DFT results

HISS + transition-state theory with r2SCAN prefactors gives V_O in amorphous In-Ga-Zn-O (In:Ga:Zn = 4:2:3 at. ratio) (independent structural model 1 with 168 atoms) (remark: a learned potential made the glass; not checked against measurements) an activation energy E_a for diffusion of the defect with charge +2 between 100 and 400 °C of 1.97 eV and a log10 of the frequency factor D_0 for diffusion in cm²/s, charge +2, 100–400 °C of 0.3.
optB88-vdW//rev-vdW-DF2 gives the dissociation of adsorbed MoO(NH)Cl3 into adsorbed MoO(NH)Cl2 and Cl on Mo/N-terminated β-Mo2N(001) (remark: this method puts whole depositions too far uphill) an energy change of the surface reaction, each species adsorbed on its own of -0.93 eV.
HSE06 predicts that a Te atom occupying an O lattice site in β-Ga2O3 (O site, CN = 3 (Ga), d_avg = 1.91 Å, M = 1 μB (q = +5), 0 μB (q = +4)) (remark: it has rearranged away from the named sites; one charge is never the lowest (negative U); the same atoms are lower as another defect; an unsure charge correction; such values missed their lab check) has a Franck–Condon shift d_FC in charge state +5, from the geometry of charge state +4 of 1.22 eV, a HR factor, q = +5, starting at the q = +4 geometry of 45, an effective harmonic phonon energy of the q = +5 potential energy curve in the +5/+4 configuration coordinate diagram of 22 meV, a Franck–Condon shift d_FC in charge state +4, from the geometry of charge state +5 of 1.30 eV, a HR factor, q = +4, starting at the q = +5 geometry of 51 and an effective harmonic phonon energy of the q = +4 potential energy curve in the +5/+4 configuration coordinate diagram of 21 meV.
harmonic transition-state theory on optB88-vdW//rev-vdW-DF2 predicts that surface decomposition of CH3O* to CH3* + O* on the Al termination of Al3Ta(110) (remark: the same calculation in rev-vdW-DF2 missed its lab check on barriers; a structure isn't fully relaxed) has a log10(k_1/s⁻¹), forward step, T = 200 °C of -0.4, a log10(k_1/s⁻¹), forward step, T = 300 °C of 2.1, a log10(k_1/s⁻¹), forward step, T = 400 °C of 3.9 and a log10 of the reverse reaction rate per site in s⁻¹ at unit coverages and 300 °C of -6.9.
PBE0-D3(BJ) gives the gas-phase reaction W(NEtMe)6 + NH3 → W(NH2)(NEtMe)5 + HNEtMe (remark: not checked against measurements) a ΔrH(298 K) of -6.0 kJ mol⁻¹ and a reaction entropy at 298 K and 1 bar of 53 J/(mol K).
RPBE-D3//r2SCAN+rVV10 gives O2 adsorbed on bare Ge(100), with buckled dimers (p(2×2)) (coverage 0.78 per nm², intact) (remark: the same calculation in r2SCAN+rVV10 missed its lab check; at best metastable, as a reacted form is lower in r2SCAN+rVV10) an E_ads (negative for stable adsorption) of -1.18 eV.
RPBE on rescaled rev-vdW-DF2 geometries gives subsurface N interstitial at the Al-terminated RuAl(100) surface (energetically most favourable site up to 2.15 Å into the slab, at 1.4 N atoms per square nanometre) (remark: the same calculation in rev-vdW-DF2 missed its lab check on pure metals) an incorporation energy of N with μ_N = E(NH3) − 3/2 E(H2) (gas-phase molecules, negative when exothermic) of 2.56 eV and a relative energy vs. surface N of 1.91 eV.
HSE06 gives a Ta atom occupying a Hf lattice site in baddeleyite-type HfO2 (charge -1, spin 1, about C1 symmetry, nucleus: Ta with 7 O at 2.10 to 2.26 Å, part of the defect and with the most spin) (remark: transition-metal guests' couplings missed their lab check; much of the isotropic part may be the PAW potential's error; the PAW potential made test molecules' isotropic parts too large; the orbital term is left out, and may be large; the isotropic part lacks core polarization; in a test radical the isotropic part was over 25% off the all-electron value) an A_iso(¹⁸¹Ta) of -431 MHz.
binary-encounter-Bethe (BEB) theory on Hartree-Fock orbitals with an ωB97M-V threshold gives gaseous Ta(NtBu)(NMe2)3 (name: (tert-butylimido)tris(dimethylamido)tantalum) (remark: not checked against measurements; Hartree-Fock's electronic state may differ from DFT's) a σ_ion (total, electron impact, 50 eV) of 37.5 Å², a σ_ion (total, electron impact, 70 eV) of 40.1 Å², a σ_ion (total, electron impact, 100 eV) of 39.2 Å², a σ_ion (total, electron impact, 200 eV) of 31.3 Å², a σ_ion (total, electron impact, 500 eV) of 18.4 Å² and a σ_ion (total, electron impact, 1000 eV) of 11.2 Å².
r2SCAN ΔSCF gives an In atom (neighbours O at 2.05, 2.08, 2.16, 2.17 and 2.28 Å; nearest metal Zn at 3.07 Å; 2.37 Å from the defect) at interstitial H (charge +1; as a hydroxyl; nearest metals In at 2.4 Å, In at 2.7 Å, In at 2.8 Å, In at 2.9 Å and In at 3.3 Å) in In-Zn-O in the amorphous phase (In:Zn at. ratio 2:1) (remark: not checked against measurements; a learned potential made the glass; without the cell's charged background, about 0.2 eV higher per unit of positive charge) an In 3d core-level binding energy shift relative to the In average in the defect-free film of 0.18 eV.
HSE06+D3(BJ)//r2SCAN+rVV10 gives Rh_4 on clean α-MoO3(010) (most stable structure located, not reacted with the substrate) (remark: the same calculation in r2SCAN+rVV10 missed its lab check; an atom lies within the surface; the program warned about an electronic state) an E_b = [n E_adatom/slab − E_cluster/slab − (n − 1) E_slab]/n of 0.30 eV, a binding energy per atom relative to free atoms (positive = bound) of 3.21 eV and a splitting energy into 2-atom + 2-atom adsorbed clusters of 1.12 eV.
r2SCAN predicts that a S atom occupying an O lattice site in monoclinic ZrO2 (O site, CN = 3 (Zr), d_avg = 2.09 Å, M = 1 μB (q = +1), 0 μB (q = 0)) (remark: it has rearranged away from the named sites; one charge is never the lowest (negative U); the host also self-traps holes; from an extrapolated curve; such barriers missed their lab check, and real ones can be far lower) has a hole capture barrier E_b (classical, CCD, initial charge state q = 0) of 0.00 eV.